First-principles data

MgVO2 (C2/m) by PBEsol -> ΔE_f -2.2 eV atom⁻¹
Ir2Pt (P-3m1) by LDA -> calculated VBM–CBM gap 0.0 eV
alpha-TiPt, (100) biaxial strain, ε = +2% by r2SCAN -> distance from platinum to the furthest atom in its first coordination sphere 2.924 Å, (100) out-of-plane strain -1.732 %
CuAu-ordered CuInS2 (P-4m2), +1.6% biaxial strain in the (001) plane, other dimensions held by r2SCAN+D3(BJ) -> elastic strain energy 4.708 meV atom⁻¹, average in-plane normal stress (+ tensile, − compressive) 2.502 GPa
Cu4Al2InBS8 (C2), (001) biaxial strain, ε = -1% by SCAN -> electron effective mass m* 0.29 mₑ
ordered Sn1.5Si2.5C3 (R3m) by PET-MAD-S 1.6 (machine-learned potential) -> average volume per atom 15 Å^3/atom
SiCl4 (I-43m), lattice parameters set to SiBr4 values by LDA -> calculated smallest direct gap 6.234 eV
Li5AgSe4 (C2/m) by SevenNet-l3i5 (machine-learned potential) (remark: without LO-TO splitting) -> maximum zone-center phonon frequency (no LO-TO splitting) 404 cm-1